Simulation summary

[PBEsol] α-cristobalite SiO2(101) with 4.9 single silanols per nm², band of the bend of OH bonded to Si (the higher in wavenumber of 2 such; one mode per cell) at the reacting site after the step O-HfCl3* + N2H4 → O-HfCl2(NHNH2)* + HCl (earlier: HfCl4 binds at O-H and loses Cl as HCl), 1.6 nm² cell (remark: such values missed their lab check in r2SCAN+rVV10; the product may have lower forms): harmonic wavenumber = 1101 cm-1
[r²SCAN+rVV10] Si(100)-(2×1), with one OH and one H on each dimer, and every OH on the same side of the row, loss peak (mostly the O-H stretch of OH bonded to Si) in the infrared difference spectrum (after less before, reacting groups only, field normal to the surface, 20 cm-1 line width) of the step O-H* + MoO2Cl2 → O-MoO2Cl* + HCl, 1.2 nm² cell (remark: the product may have lower forms): harmonic wavenumber = 3789 cm-1
[r²SCAN+rVV10] β-phase Si₃N₄ (0001) surface with areal densities of 6.0 NH₂/nm² and 6.0 NH/nm², band of the Mo-C stretch of C bonded to Mo and O (the lower in wavenumber of 2 such; one mode per cell) at the reacting site after the step Mo(CO)6 → Mo(CO)5* + CO, 1.5 nm² surface cell (remark: such values missed their lab check in r2SCAN+rVV10; the product may have lower forms): harmonic wavenumber = 424 cm-1, harmonic wavenumber with D in place of H = 424 cm-1
[PBEsol] hydroxylated (1̄11)-oriented monoclinic HfO₂ surface with 2.3 × 10¹⁴ terminal and 2.3 × 10¹⁴ bridging OH per cm², band of the symmetric C-H stretch of CH3 bonded to Si (the higher in wavenumber of 2 such; one mode per cell) at the reacting site after the step O-H* + SiMe2(NMe2)2 → O-SiMe2(NMe2)* + HNMe2, 1.3 nm² surface cell (remark: such values missed their lab check in r2SCAN+rVV10; the product may have lower forms): harmonic wavenumber = 2949 cm-1